DFT results

compound; system; theory; remark; decrease in IR intensity per cell (single-line equivalent, matched by peak height) [km/mol]
β-Si3N4(0001) surface terminated with 6.0 NH2 and 6.0 NH per nm²; loss peak (mostly the bend of NH bonded to two Si) in the infrared difference spectrum (after less before, reacting groups only, field normal to the surface, 20 cm-1 line width) of the step N-H* + SiH3(NiPr2) → N-SiH3* + HNiPr2, 1.5 nm² surface cell; r2SCAN+rVV10; "not checked against measurements; the product may have lower forms"; 1.3
low-cristobalite SiO2(101) (single-silanol coverage: 4.9 nm⁻²); "loss peak (mostly the O-H stretch of weakly hydrogen-bonded OH bonded to Si; the higher in wavenumber of 2 such) in the infrared difference spectrum (after less before, reacting groups only, field normal to the surface, 20 cm-1 line width) of the step O-HfCl3* + N2H4 → O-HfCl2(NHNH2)* + HCl (earlier: HfCl4 binds at O-H and loses Cl as HCl), 1.6 nm² surface cell"; r2SCAN+rVV10; "not checked against measurements; the product may have lower forms"; 81
otherwise unpassivated Si(001)-2×1 surface; loss peak (mostly the symmetric Si-H stretch of SiH2 bonded to two Si) in the infrared difference spectrum (after less before, reacting groups only, field normal to the surface, 20 cm-1 line width) of the step SiH2* → Si* + H2(g) (bridging the two atoms of one dimer (Si and Si)), 2.4 nm² surface cell; r2SCAN+rVV10; "not checked against measurements; this method's intensities are noisy on Si and Ge, and weak ones by twofold or more; the product may have lower forms"; 40
Ru(0001) (clean); "loss peak (mostly the C-H stretch of CH3 bonded to N; the highest in wavenumber of 3 such) in the infrared difference spectrum (after less before, reacting groups only, field normal to the surface, 20 cm-1 line width) of the step NMe2* + H* → HNMe2 (earlier: HNMe2 dissociates at a bond to H), 1.0 nm² surface cell"; r2SCAN+rVV10; "not checked against measurements; the product may have lower forms"; 25